KNaSrTeI2 (Ibam) / r2SCAN+rVV10 / ΔHf -1.69 eV atom⁻¹
VBO4 (P-43n) / r2SCAN+U / ΔHf -2.40 eV atom⁻¹
LiTa2N3 (Pnma) / r²SCAN / ΔHf -1.35 eV atom⁻¹
RbIn4 (I4/mmm) / r²SCAN / ΔHf -0.24 eV atom⁻¹
Co3Ge2S2 (R-3m) / r²SCAN / ΔHf -0.17 eV atom⁻¹
C11b NbSi2 / r²SCAN / ΔHf -0.41 eV atom⁻¹; vs experiment: NbSi2 (P6222): formation enthalpy = -138.2 kJ/mol
NiPt2 (P-3m1) / r²SCAN / ΔHf -0.14 eV atom⁻¹
Li2Mg3SnP4 (I-42m) / HSEsol / ΔHf -0.64 eV atom⁻¹
Pt2Si3 (P-4m2) / r²SCAN / ΔHf -0.26 eV atom⁻¹
TiTa6V12WS38 (P3) / r²SCAN / ΔHf -1.13 eV atom⁻¹
Pt6AlSn5 (P-62m) / r²SCAN / ΔHf -0.65 eV atom⁻¹
Ta3Nb2O11ClF (Cmcm) / r2SCAN+D4 / ΔHf -2.93 eV atom⁻¹
monoclinic CuO (C2/c) / r2SCAN+U+rVV10 / ΔHf -0.81 eV atom⁻¹; vs experiment: formation enthalpy = -156.06 kJ/mol (298 K)
NdPaO4 (P4/mmm) / r²SCAN / ΔHf -3.93 eV atom⁻¹
CdZnBe3S5 (P2_1) / HSEsol / ΔHf -1.05 eV atom⁻¹
TlIn3O3(OH)5F (Pmn21) / HSE06+D3 / ΔHf -1.38 eV atom⁻¹
CsAlSe2 (C2/c) / r²SCAN / ΔHf -1.40 eV atom⁻¹
Ba4LaBiSe4 (I4/m) / r²SCAN / ΔHf -2.12 eV atom⁻¹
Na5AlO4 (P2_1/m) / r²SCAN / ΔHf -1.97 eV atom⁻¹
LaNb3O9 (Pna2_1) / r²SCAN / ΔHf -3.14 eV atom⁻¹
GaGe3As4 (P4_332) / r2SCAN+rVV10 / ΔHf -0.04 eV atom⁻¹
PbTi2O6 (C2/m) / r2SCAN+U / ΔHf -2.54 eV atom⁻¹
La2GeSb (P42/mmc) / r2SCAN+rVV10 / ΔHf -1.09 eV atom⁻¹
CoAl3O6 (R-3) / r²SCAN / ΔHf -2.79 eV atom⁻¹